{"formula": "Y2NbVO8", "sg": "I-4m2", "xc": "HSE06 hybrid DFT", "computed bandgap energy [eV]": 5.03}
{"formula": "WSeTe", "sg": "Pmmn", "case": "sheet, 2 layers", "xc": "optB86b-vdW", "computed bandgap energy [eV]": 1.08}
{"formula": "Sn3S4Se2", "sg": "C2/m", "case": "sheet, 1 layer", "xc": "HSE06@PBE", "computed bandgap energy [eV]": 1.71}
{"formula": "Au2Ag12In5", "sg": "C2/m", "case": "(100) face, 13.1 Å film", "xc": "DFT (PBEsol)", "computed bandgap energy [eV]": 0.00}
{"formula": "CdZn4S3Se2", "sg": "I-4m2", "case": "(100) face, 3.9 Å film", "xc": "DFT (PBEsol)", "computed bandgap energy [eV]": 2.05}
{"formula": "LaRhNiAl2", "sg": "P4/nmm", "xc": "HSEsol", "computed bandgap energy [eV]": 0.00}
{"formula": "Ti4CoRh", "sg": "P4/mmm", "xc": "DFT-LDA", "computed bandgap energy [eV]": 0.00}
{"formula": "CaMgGa2", "sg": "Fm-3m", "case": "(110) face, 7.3 Å film", "xc": "SG4", "computed bandgap energy [eV]": 0.00}
{"formula": "Ta5Si", "sg": "Cmmm", "xc": "r2SCAN meta-GGA", "computed bandgap energy [eV]": 0.00}
{"formula": "HfO2", "sg": "Pmn21", "xc": "DFT (PBEsol)", "computed bandgap energy [eV]": 3.70, "measured": "HfO2 (phase not stated): band gap 5.8 eV (approximate)"}
{"formula": "Y2RuIn3", "sg": "P63/mmc", "case": "(10-10) face, 10.0 Å film", "xc": "HSE06 hybrid DFT", "computed bandgap energy [eV]": 0.00}
{"formula": "Sc5Ir4Pd", "sg": "P4/mmm", "case": "(110) face, 6.7 Å film", "xc": "HSE06 hybrid DFT", "computed bandgap energy [eV]": 0.00}
{"formula": "KCO2H", "sg": "Cmcm", "case": "(100) face, 11.7 Å film", "xc": "r2SCAN meta-GGA", "computed bandgap energy [eV]": 4.76}
{"formula": "Al2Te3", "sg": "Cc", "case": "(010) face, 12.7 Å film", "xc": "sX-LDA", "computed bandgap energy [eV]": 1.42, "measured": "bulk Al2Te3 (phase not stated): band gap 2.4 eV"}
{"formula": "MgNi2Sb", "sg": "Fm-3m", "case": "(110) face, 4.3 Å film", "xc": "r2SCAN+rVV10", "computed bandgap energy [eV]": 0.00}
{"formula": "Au4Si", "sg": "I-42m", "case": "(110) face, 12.0 Å film", "xc": "HSE06 hybrid DFT", "computed bandgap energy [eV]": 0.00}
{"formula": "Ba2OHI", "case": "(100) film, about 12 Å thick (on the ordered crystal's own axes), with Pb for the outermost Ba", "xc": "HSE06 hybrid DFT", "computed bandgap energy [eV]": 3.07}
{"formula": "Sc4Pt2AgZn", "sg": "R-3m", "case": "(11-20) surface, 9.3 Å film", "xc": "HSE06 hybrid DFT", "computed bandgap energy [eV]": 0.00}
{"formula": "InAg6Ga", "sg": "P4/mmm", "xc": "r2SCAN meta-GGA", "computed bandgap energy [eV]": 0.00}
{"formula": "Ti6CuAlGa", "sg": "P-6", "xc": "BEEF-vdW", "computed bandgap energy [eV]": 0.00}
{"formula": "NiAu2Zn2", "sg": "C2/m", "case": "(001) face, 10.6 Å film", "xc": "DFT-LDA", "computed bandgap energy [eV]": 0.00}
{"formula": "BaAu3Ge", "case": "(100) film, about 12 Å thick (on the ordered crystal's own axes), with Zn for the outermost Au", "xc": "HSE06 hybrid DFT", "computed bandgap energy [eV]": 0.00}
{"formula": "Zr3RuO", "sg": "Cmcm", "case": "(110) face, 6.3 Å film", "xc": "HSE12", "computed bandgap energy [eV]": 0.00}
{"formula": "Zn12SbAs7O24", "sg": "P1", "xc": "HSE06 hybrid DFT", "computed bandgap energy [eV]": 4.88}
{"formula": "CsBi2F7", "sg": "Cmmm", "case": "(100) surface, 14.5 Å film", "xc": "HSE06 hybrid DFT", "computed bandgap energy [eV]": 4.80}
{"formula": "SrCaGa2", "sg": "Amm2", "case": "(010) surface, 8.5 Å film", "xc": "HSE12", "computed bandgap energy [eV]": 0.00}
{"formula": "Na2PtTe2", "sg": "Cmc21", "case": "(010) face, 11.4 Å film", "xc": "BEEF-vdW", "computed bandgap energy [eV]": 0.49}
{"formula": "ZrNiGe", "sg": "Pnma", "xc": "OFR2", "computed bandgap energy [eV]": 0.00}
{"formula": "Ti5Ru4Rh", "sg": "P4/mmm", "case": "(110) face, 4.3 Å film", "xc": "DFT (PBEsol)", "computed bandgap energy [eV]": 0.00}
{"formula": "Lu2SnCl2", "sg": "P-3m1", "case": "sheet, 1 layer", "xc": "HSE06+D3(BJ)", "computed bandgap energy [eV]": 0.00}
{"formula": "Ni3AgSn3", "sg": "Cm", "case": "(010) face, 8.2 Å film", "xc": "HSE06 hybrid DFT", "computed bandgap energy [eV]": 0.00}
{"formula": "Mg5Bi", "sg": "R32", "case": "(10-10) face, 8.0 Å film", "xc": "HSE06 hybrid DFT", "computed bandgap energy [eV]": 0.00}